DFT results

CoNiGe [#26], (110)-oriented surface, thickness t = 10.0 Å
functional: LDA
vacuum work function: 4.83 eV

Sc2FeAl4Ge2 [#139], (100)-oriented surface, thickness t = 8.0 Å
functional: EV93
remark: doubtful
vacuum work function: 3.82 eV

BaNi2Si [#166], (10-10)-oriented surface, thickness t = 11.6 Å
functional: LDA
vacuum work function: 2.45 eV

Ru2IrCo4 [#160], (11-20)-oriented surface, thickness t = 3.9 Å
functional: r2SCAN
remark: doubtful
vacuum work function: 4.34 eV

Ti3Au4Al [I4/mmm], (100) surface, 11.0 Å film
functional: PBEsol
vacuum work function: 4.24 eV

Mg2Ru2Sn [#127], (100)-oriented surface, thickness t = 13.2 Å
functional: r2SCAN+SOC
vacuum work function: 3.90 eV

Rh3Pt [#194], (0001)-oriented surface, thickness t = 6.6 Å
functional: PBEsol
vacuum work function: 5.49 eV

PtPb2 [#140], (100)-oriented surface, thickness t = 10.5 Å
functional: r2SCAN
vacuum work function: 3.78 eV

ScRuPtSn [#119], (100)-oriented surface, thickness t = 4.3 Å
functional: PBEsol
vacuum work function: 3.75 eV

Mg4AlSn [#123], (101)-oriented surface, thickness t = 3.9 Å
functional: MS-B86bl
vacuum work function: 3.60 eV

Ti2CF2 MXene, 2D sheet, thickness of 3 layers
functional: HSE06+D3(BJ)
vacuum work function: 4.54 eV

In4S3Se3 [#6], 2D sheet, thickness of 2 layers
functional: r2SCAN+D3(BJ)
remark: doubtful
vacuum work function: 4.42 eV

Y5CuTe4 [#87], (110)-oriented surface, thickness t = 20.1 Å
functional: LDA
vacuum work function: 3.77 eV

PtTa2S6 [#12], 2D sheet, thickness of 2 layers
functional: rev-vdW-DF2
vacuum work function: 5.59 eV

PtAg8 [#139], (001)-oriented surface, thickness t = 6.0 Å
functional: r2SCAN
vacuum work function: 4.38 eV

BaAg2Bi2 [P4/nmm], (100) surface, 9.9 Å film
functional: HSE12s
vacuum work function: 3.96 eV

Sc3Te4 [#12], (110)-oriented surface, thickness t = 3.9 Å
functional: HSE06
vacuum work function: 3.87 eV

In6Al7 [R-3m], (10-11) surface, 14.3 Å film
functional: HISS
vacuum work function: 4.18 eV

La3Ir3Ga2 [#63], (110)-oriented surface, thickness t = 7.8 Å
functional: r2SCAN
vacuum work function: 2.65 eV

TiCu2 [#63], (100)-oriented surface, thickness t = 3.9 Å
functional: PBEsol
vacuum work function: 4.80 eV

RhNiP [P4/nmm], (100) surface, 6.9 Å film
functional: PBEsol
vacuum work function: 4.97 eV

CaRh2Ge2 [I4/mmm], (100) surface, 4.1 Å film
functional: r2SCAN
vacuum work function: 4.27 eV

Y2Ni2Sn [#71], (010)-oriented surface, thickness t = 8.3 Å
functional: LDA
vacuum work function: 4.15 eV

NiCu3 [#59], (001)-oriented surface, thickness t = 12.9 Å
functional: HSE06
vacuum work function: 4.55 eV